Simulation summary

Formula; Case; Theory; Hirshfeld group charge of each SiH₂ [e]
gaseous c-Si6H12; name: cyclohexasilane; ωB97X-D3(BJ); 0.00